Relaxed structures from a DFT study of N on O's site in HfO2 (Pca21); at a 3-fold site of O

They can include metastable forms, forms that only their symmetry keeps from distorting, and reference structures, such as a clean host or a free molecule. Many lattices were held, and may come from another functional. Learned potentials proposed many of the starting structures, and made any amorphous part.

A supercell with the defect (32 Hf, 1 N and 63 O atoms, charge +2, net moment 1 μB), relaxed in r2SCAN:
96
Lattice="10.4922 0 0 0 5.0301 10.1176 5.2461 -10.0602 0" pbc="T T T"
Hf 5.411 -8.898 0.013
Hf 8.044 -6.2 0.016
Hf 10.645 -3.862 0.035
O 4.041 -4.868 1.221
O 11.88 -5.291 1.256
O 6.646 -5.224 1.265
O 9.274 -4.841 1.292
O 1.41 -0.208 1.282
O 6.634 -0.202 1.25
O 4.021 0.214 1.253
O 9.266 0.185 1.265
O 3.391 -2.175 1.734
O 5.968 -7.929 1.839
O 11.19 -7.909 1.823
O 8.587 -7.194 1.845
O 13.831 -7.217 1.788
O 5.947 -2.865 1.819
O 8.587 -2.179 1.815
O 11.254 -2.878 1.869
Hf 13.041 -3.926 2.378
Hf 5.099 -1.122 2.437
Hf 5.085 -6.233 2.506
Hf 10.339 -6.195 2.548
Hf 7.69 -3.863 2.521
Hf 10.331 -1.186 2.524
Hf 2.461 1.162 2.535
Hf 7.706 1.169 2.517
O 3.888 -4.908 3.745
O 6.501 -5.294 3.794
O 11.743 -5.014 3.806
O 9.055 -4.847 3.816
O 1.221 -0.23 3.845
O 6.454 -0.231 3.793
O 3.895 0.175 3.799
O 9.083 0.177 3.802
N 2.854 -2.684 4.162
O 12.414 -7.86 4.304
O 15.045 -7.201 4.348
O 7.073 -2.845 4.328
O 4.217 -2.367 4.301
O 9.849 -2.201 4.335
O 9.829 -7.158 4.38
O 1.959 2.089 4.391
Hf 8.038 -6.256 5.067
Hf 13.288 -6.186 5.055
Hf 5.484 -3.996 5.076
Hf 10.528 -3.931 5.126
Hf 8.05 -1.182 5.061
Hf 5.464 1.186 5.051
Hf 10.629 1.191 5.081
Hf 2.756 -0.885 5.235
O 6.638 -5.232 6.324
O 11.874 -5.209 6.314
O 9.239 -4.855 6.346
O 14.494 -4.812 6.308
O 6.67 -0.194 6.311
O 9.268 0.182 6.335
O 11.855 -0.09 6.418
O 4.064 0.265 6.354
O 11.262 -2.787 6.731
O 5.941 -2.861 6.833
O 8.6 -2.199 6.848
O 3.318 -2.093 6.909
O 0.69 2.208 6.895
O 5.967 2.167 6.868
O 3.316 2.892 6.91
O 8.565 2.877 6.859
Hf 10.339 -6.22 7.608
Hf 15.54 -6.195 7.61
Hf 7.678 -3.845 7.616
Hf 12.946 -3.838 7.572
Hf 5.095 -1.173 7.609
Hf 10.316 -1.16 7.61
Hf 7.706 1.174 7.593
Hf 2.439 1.252 7.685
O 11.718 -5.204 8.84
O 9.098 -4.817 8.85
O 14.327 -4.823 8.849
O 6.461 -5.218 8.857
O 6.48 -0.189 8.853
O 11.697 -0.175 8.883
O 3.848 0.196 8.853
O 9.087 0.198 8.87
O 7.161 -2.857 9.407
O 12.388 -2.853 9.36
O 4.556 -2.172 9.404
O 9.781 -2.165 9.386
O 7.168 2.174 9.399
O 4.547 2.869 9.388
O 9.793 2.87 9.416
O 1.916 2.168 9.469
Hf 10.663 -3.841 10.101
Hf 13.286 -1.191 10.081
Hf 5.432 1.179 10.102
Hf 2.8 3.887 10.109
Hf 8.049 3.861 10.111

A supercell with the defect (32 Hf, 1 N and 63 O atoms, charge +2, net moment 1 μB), relaxed in HSE06:
96
Lattice="10.4922 0 0 0 5.0301 10.1176 5.2461 -10.0602 0" pbc="T T T"
Hf 5.409 -8.893 0.021
Hf 8.041 -6.202 0.023
Hf 10.642 -3.859 0.043
Hf 8.047 -1.174 0.001
Hf 2.798 -1.147 0.003
O 4.046 -4.873 1.228
O 11.888 -5.282 1.258
O 6.655 -5.213 1.27
O 9.283 -4.85 1.295
O 1.42 -0.197 1.288
O 6.642 -0.193 1.254
O 4.032 0.206 1.255
O 9.275 0.176 1.268
O 3.404 -2.184 1.723
O 5.976 -7.917 1.827
O 11.199 -7.898 1.809
O 8.596 -7.203 1.833
O 13.839 -7.227 1.776
O 5.958 -2.852 1.806
O 8.597 -2.19 1.804
O 11.264 -2.867 1.858
Hf 13.044 -3.925 2.382
Hf 5.103 -1.118 2.438
Hf 5.083 -6.235 2.516
Hf 7.69 -3.859 2.529
Hf 10.331 -1.189 2.532
Hf 2.46 1.167 2.542
Hf 7.708 1.174 2.524
Hf 10.339 -6.198 2.552
O 3.876 -4.918 3.75
O 6.49 -5.283 3.8
O 11.731 -5 3.807
O 9.046 -4.857 3.821
O 6.445 -0.218 3.795
O 3.885 0.168 3.801
O 9.073 0.166 3.806
O 1.213 -0.223 3.853
N 2.873 -2.673 4.155
O 12.405 -7.847 4.291
O 15.037 -7.214 4.335
O 7.067 -2.837 4.319
O 4.214 -2.375 4.295
O 9.843 -2.213 4.323
O 9.82 -7.168 4.367
O 1.949 2.101 4.378
Hf 8.038 -6.26 5.072
Hf 13.29 -6.19 5.063
Hf 5.49 -3.994 5.09
Hf 10.522 -3.932 5.134
Hf 8.049 -1.185 5.068
Hf 5.464 1.191 5.057
Hf 10.63 1.194 5.089
Hf 2.759 -0.886 5.243
O 6.649 -5.22 6.327
O 11.883 -5.2 6.315
O 14.505 -4.825 6.313
O 6.683 -0.183 6.313
O 9.281 0.171 6.338
O 9.25 -4.867 6.352
O 11.87 -0.08 6.423
O 4.078 0.25 6.352
O 11.27 -2.777 6.717
O 5.951 -2.852 6.827
O 8.608 -2.211 6.836
O 8.574 2.865 6.848
O 3.327 -2.104 6.898
O 0.697 2.219 6.884
O 5.976 2.177 6.855
O 3.325 2.878 6.896
Hf 10.338 -6.226 7.616
Hf 15.539 -6.2 7.619
Hf 7.68 -3.841 7.626
Hf 12.945 -3.835 7.576
Hf 5.092 -1.179 7.617
Hf 10.318 -1.164 7.614
Hf 7.705 1.177 7.599
Hf 2.437 1.258 7.695
O 11.704 -5.193 8.843
O 6.448 -5.207 8.862
O 9.084 -4.83 8.856
O 14.312 -4.834 8.852
O 6.465 -0.178 8.856
O 11.683 -0.164 8.887
O 3.833 0.184 8.856
O 9.074 0.187 8.873
O 12.376 -2.84 9.344
O 7.151 -2.845 9.398
O 4.545 -2.183 9.393
O 9.769 -2.175 9.373
O 7.156 2.186 9.386
O 4.535 2.854 9.373
O 9.781 2.859 9.405
O 1.903 2.181 9.457
Hf 10.661 -3.836 10.105
Hf 13.283 -1.196 10.087
Hf 5.43 1.184 10.11

A supercell with the defect (32 Hf, 1 N and 63 O atoms, charge +2, net moment 1 μB), relaxed in PBEsol:
96
Lattice="10.4922 0 0 0 5.0301 10.1176 5.2461 -10.0602 0" pbc="T T T"
Hf 5.412 -8.898 0.011
Hf 8.044 -6.199 0.014
Hf 10.646 -3.864 0.035
O 4.04 -4.866 1.224
O 11.875 -5.295 1.26
O 6.643 -5.224 1.269
O 9.271 -4.84 1.296
O 1.409 -0.21 1.286
O 6.634 -0.202 1.253
O 4.019 0.216 1.255
O 9.265 0.187 1.269
O 3.394 -2.173 1.735
O 5.968 -7.93 1.837
O 11.189 -7.912 1.823
O 8.587 -7.193 1.843
O 13.83 -7.214 1.786
O 5.948 -2.865 1.815
O 8.587 -2.178 1.812
O 11.253 -2.88 1.866
Hf 13.039 -3.923 2.379
Hf 5.102 -1.117 2.434
Hf 5.084 -6.232 2.503
Hf 10.337 -6.195 2.546
Hf 7.689 -3.864 2.519
Hf 10.329 -1.184 2.522
Hf 2.46 1.16 2.533
Hf 7.705 1.17 2.516
O 6.505 -5.299 3.797
O 11.747 -5.015 3.811
O 3.891 -4.902 3.751
O 9.056 -4.846 3.82
O 1.217 -0.228 3.847
O 6.457 -0.233 3.796
O 3.898 0.173 3.801
O 9.084 0.179 3.807
N 2.863 -2.673 4.147
O 12.414 -7.861 4.303
O 15.044 -7.197 4.344
O 7.071 -2.847 4.326
O 4.214 -2.369 4.303
O 9.846 -2.199 4.334
O 9.83 -7.158 4.379
O 1.961 2.084 4.392
Hf 5.464 1.183 5.049
Hf 8.041 -6.257 5.064
Hf 13.289 -6.184 5.052
Hf 5.488 -4.001 5.074
Hf 10.53 -3.932 5.126
Hf 8.052 -1.182 5.058
Hf 10.629 1.191 5.079
Hf 2.751 -0.887 5.232
O 6.638 -5.235 6.329
O 11.872 -5.211 6.319
O 14.493 -4.811 6.314
O 6.667 -0.196 6.314
O 9.265 0.184 6.339
O 9.239 -4.855 6.35
O 11.849 -0.093 6.423
O 4.062 0.267 6.358
O 11.259 -2.789 6.733
O 5.942 -2.862 6.83
O 8.6 -2.197 6.847
O 3.315 -2.092 6.909
O 0.69 2.207 6.891
O 5.966 2.164 6.866
O 3.317 2.894 6.91
O 8.564 2.878 6.856
Hf 10.339 -6.219 7.606
Hf 15.538 -6.195 7.607
Hf 7.676 -3.844 7.614
Hf 12.945 -3.839 7.57
Hf 5.092 -1.172 7.605
Hf 10.314 -1.158 7.608
Hf 7.704 1.173 7.589
Hf 2.437 1.25 7.681
O 11.72 -5.205 8.845
O 6.462 -5.22 8.861
O 9.1 -4.815 8.852
O 14.328 -4.821 8.854
O 6.481 -0.192 8.857
O 11.699 -0.176 8.888
O 3.85 0.198 8.856
O 9.088 0.2 8.874
O 7.16 -2.859 9.406
O 12.387 -2.853 9.358
O 4.555 -2.171 9.401
O 9.779 -2.162 9.386
O 7.167 2.173 9.395
O 4.547 2.872 9.388
O 9.792 2.87 9.412
O 1.916 2.166 9.469
Hf 10.664 -3.841 10.098
Hf 13.287 -1.188 10.079
Hf 5.433 1.179 10.099
Hf 2.801 3.889 10.105
Hf 8.051 3.861 10.108

A supercell with the defect (32 Hf, 1 N and 63 O atoms, charge +2, net moment 1 μB), relaxed in RPBE:
96
Lattice="10.4922 0 0 0 5.0301 10.1176 5.2461 -10.0602 0" pbc="T T T"
Hf 5.414 -8.902 0.003
Hf 8.046 -6.197 0.007
Hf 10.649 -3.865 0.025
O 4.031 -4.857 1.212
O 6.621 -0.216 1.242
O 4.005 0.23 1.245
O 11.867 -5.306 1.252
O 6.633 -5.239 1.258
O 9.261 -4.827 1.284
O 1.397 -0.225 1.272
O 9.252 0.201 1.258
O 11.172 -7.928 1.846
O 13.815 -7.2 1.807
O 5.925 -2.887 1.842
O 3.37 -2.156 1.75
O 8.568 -2.159 1.834
O 5.952 -7.951 1.86
O 8.57 -7.176 1.866
O 11.233 -2.898 1.888
Hf 13.035 -3.921 2.374
Hf 5.095 -1.121 2.428
Hf 5.086 -6.231 2.493
Hf 10.338 -6.192 2.541
Hf 7.689 -3.865 2.51
Hf 10.33 -1.182 2.511
Hf 2.461 1.157 2.527
Hf 7.704 1.166 2.508
O 3.904 -4.895 3.737
O 6.52 -5.312 3.784
O 11.762 -5.033 3.803
O 9.07 -4.83 3.807
O 6.465 -0.253 3.789
O 1.229 -0.241 3.831
O 3.911 0.18 3.793
O 9.097 0.193 3.796
N 2.832 -2.702 4.18
O 12.433 -7.882 4.324
O 7.083 -2.859 4.341
O 4.198 -2.366 4.322
O 15.064 -7.177 4.369
O 9.851 -7.138 4.401
O 9.866 -2.178 4.354
O 1.982 2.064 4.417
Hf 13.288 -6.182 5.043
Hf 8.053 -1.18 5.049
Hf 5.464 1.18 5.042
Hf 8.044 -6.253 5.057
Hf 5.485 -4.004 5.059
Hf 10.542 -3.926 5.111
Hf 10.628 1.19 5.069
Hf 2.746 -0.884 5.222
O 6.625 -5.25 6.316
O 11.864 -5.22 6.308
O 9.23 -4.833 6.334
O 14.48 -4.795 6.301
O 6.651 -0.21 6.304
O 9.25 0.2 6.328
O 11.833 -0.106 6.411
O 4.047 0.286 6.35
O 11.252 -2.8 6.748
O 5.926 -2.875 6.84
O 8.584 -2.178 6.866
O 3.301 -2.072 6.933
O 5.952 2.149 6.886
O 0.674 2.188 6.914
O 3.301 2.918 6.934
O 8.547 2.898 6.879
Hf 10.342 -6.212 7.596
Hf 15.54 -6.191 7.598
Hf 7.676 -3.846 7.603
Hf 12.949 -3.837 7.565
Hf 5.095 -1.169 7.599
Hf 10.312 -1.157 7.602
Hf 7.706 1.173 7.583
Hf 2.439 1.248 7.671
O 6.478 -5.233 8.847
O 11.738 -5.218 8.833
O 9.117 -4.798 8.838
O 14.346 -4.805 8.843
O 6.499 -0.205 8.847
O 3.868 0.215 8.846
O 11.716 -0.191 8.876
O 9.104 0.215 8.864
O 7.178 -2.876 9.423
O 12.407 -2.873 9.383
O 4.576 -2.153 9.423
O 9.798 -2.146 9.405
O 7.189 2.155 9.42
O 4.57 2.894 9.41
O 9.813 2.89 9.435
O 1.937 2.146 9.489
Hf 10.666 -3.845 10.093
Hf 13.29 -1.185 10.071
Hf 5.434 1.178 10.091
Hf 2.803 3.892 10.093
Hf 8.052 3.865 10.099
